TASK on r²SCAN geometries predicts that tetragonal SnO$_2$ (P42/mnm) with 6.25% of the Sn atoms replaced by Nb (1.7×10²¹ cm⁻³) (regularly spaced neutral dopants, constrained to the pristine r2SCAN cell, no SO coupling) (remark: the same calculation in HSE06 missed its lab check; dopant states pin the Fermi level, so the carrier count is an estimate) has a Drude effective mass in the c direction of the dopant-free host with the same number of electrons in rigid bands of 0.256 m0 and a free-carrier optical mass for light polarized perpendicular to c (rigid-band host, equal electron concentration) of 0.311 m0.
r²SCAN gives Se-doped GaN (P63mc, 2.08% of N sites substituted, 9.2×10²⁰ cm⁻³) (regularly spaced neutral dopants, constrained to the pristine r2SCAN cell, no SO coupling) (remark: the same calculation in HSE06 missed its lab check) a Drude effective mass in the c direction of the dopant-free host with the same number of electrons in rigid bands of 0.389 m0 and a free-carrier optical mass for light polarized perpendicular to c (rigid-band host, equal electron concentration) of 0.437 m0.
r²SCAN predicts that InGaZnO$_4$:H (R3m, 6.25% substitution on the O site, [H] = 3.1×10²¹ cm⁻³) (crystal with Ga and Zn in separate layers, periodic array of neutral dopants, site beside 1 Ga and 3 Zn, at the undoped r2SCAN lattice, no spin-orbit coupling) (remark: the same calculation in HSE06 missed its lab check) has a Drude effective mass in the c direction of the dopant-free host with the same number of electrons in rigid bands of 1.01 m0 and a free-carrier optical mass for light polarized perpendicular to c (rigid-band host, equal electron concentration) of 0.561 m0.
TASK on r²SCAN geometries predicts that ZnO (P63mc) with Si on 6.25% of the Zn sites (2.6×10²¹ cm⁻³) (periodic array of neutral dopants, at the undoped r2SCAN lattice, no spin-orbit coupling) (remark: the same calculation in HSE06 missed its lab check) has a Drude effective mass in the c direction of the dopant-free host with the same number of electrons in rigid bands of 0.639 m0 and a free-carrier optical mass for light polarized perpendicular to c (rigid-band host, equal electron concentration) of 0.683 m0.
LAK on r²SCAN geometries predicts that Sb-doped 4H-SiC (P6₃mc, 0.781% of Si sites substituted, 3.8×10²⁰ cm⁻³) (neutral dopants periodically arranged on hexagonal sites (4 C neighbors, symmetry 3m), undoped lattice constants from r2SCAN, SOC omitted) (remark: the same calculation in HSE06 missed its lab check; another form is close in energy, and other methods may prefer it) has a Drude effective mass in the c direction of the dopant-free host with the same number of electrons in rigid bands of 0.460 m0 and a free-carrier optical mass for light polarized perpendicular to c (rigid-band host, equal electron concentration) of 0.405 m0.
HSE06 on r²SCAN+rVV10 geometries predicts that 2H-phase WS$_2$ (P63/mmc) with 6.25% substitution of Br for S (dopant density 2.3×10²¹ cm⁻³) (layered bulk, neutral dopants in a periodic supercell, undoped r2SCAN+rVV10 lattice parameters, without SOC) (remark: this method missed its lab check) has a Drude effective mass in the c direction of the dopant-free host with the same number of electrons in rigid bands of 0.772 m0 and a free-carrier optical mass for light polarized perpendicular to c (rigid-band host, equal electron concentration) of 0.534 m0.
TASK on r²SCAN geometries gives InGaZnO$_4$:Y (R3m, 25% substitution on the Zn site, [Y] = 3.1×10²¹ cm⁻³) (crystalline, Ga and Zn in distinct layers, ordered neutral dopants, lattice constants fixed at pristine r2SCAN values, SOC neglected) (remark: the same calculation in HSE06 missed its lab check) a Drude effective mass in the c direction of the dopant-free host with the same number of electrons in rigid bands of 1.07 m0 and a free-carrier optical mass for light polarized perpendicular to c (rigid-band host, equal electron concentration) of 0.549 m0.
r²SCAN gives InGaZnO$_4$:Si (R3m, 11.1% substitution on the Ga site, [Si] = 1.4×10²¹ cm⁻³) (crystalline, Ga and Zn in distinct layers, ordered neutral dopants, lattice constants fixed at pristine r2SCAN values, SOC neglected) (remark: the same calculation in HSE06 missed its lab check) a Drude effective mass in the c direction of the dopant-free host with the same number of electrons in rigid bands of 0.519 m0 and a free-carrier optical mass for light polarized perpendicular to c (rigid-band host, equal electron concentration) of 0.444 m0.
HSE06 on r²SCAN geometries gives GaN (P63mc) with S on 2.08% of the N sites (9.2×10²⁰ cm⁻³) (periodic array of neutral dopants, at the undoped r2SCAN lattice, no spin-orbit coupling) (remark: this method missed its lab check) a Drude effective mass in the c direction of the dopant-free host with the same number of electrons in rigid bands of 0.376 m0 and a free-carrier optical mass for light polarized perpendicular to c (rigid-band host, equal electron concentration) of 0.423 m0.
TASK on r²SCAN geometries predicts that Bi-doped 4H-SiC (P6₃mc, 1.3×10²¹ cm⁻³, 2.78% of C sites substituted) (neutral dopants periodically arranged on hexagonal sites (4 Si neighbors, symmetry 3m), undoped lattice constants from r2SCAN, SOC omitted) (remark: the same calculation in HSE06 missed its lab check; another form is close in energy, and other methods may prefer it) has a Drude effective mass in the c direction of the dopant-free host with the same number of electrons in rigid bands of 0.631 m0 and a free-carrier optical mass for light polarized perpendicular to c (rigid-band host, equal electron concentration) of 0.369 m0.
r²SCAN predicts that heavily Sb-doped Si$_3$Ge (P-4m2) with 2.08% substitution on the Ge sublattice (2.5×10²⁰ cm⁻³) (ordered alloy supercell, periodic charge-neutral doping, pristine r2SCAN lattice constants, SOC not included) (remark: the same calculation in HSE06 missed its lab check) has a Drude effective mass in the c direction of the dopant-free host with the same number of electrons in rigid bands of 0.328 m0 and a free-carrier optical mass for light polarized perpendicular to c (rigid-band host, equal electron concentration) of 0.521 m0.
HSE06 on r²SCAN geometries gives GaN (P63mc) with Be on 2.78% of the Ga sites (1.2×10²¹ cm⁻³) (periodic array of neutral dopants, at the undoped r2SCAN lattice, no spin-orbit coupling) (remark: this method missed its lab check) an optical effective mass along c of the undoped host in the rigid-band approximation at the same hole concentration of 1.34 m0 and a m$_{opt}$,⊥c of the pristine host under rigid-band hole doping to the same carrier concentration of 1.37 m0.